Computed values

amorphous HfO2 surface with an OH density of 6.7 nm⁻², reaction pyrrole → NC4H4* + H* (by N-H scission), in-plane cell area 1.19 nm² | HSE06-D3(BJ)//r2SCAN+rVV10 (remark: not checked against measurements; one patch of a glass that a learned potential made) | reaction energy from the separated reactants to the adsorbed products, with the surface annealed: -0.70 eV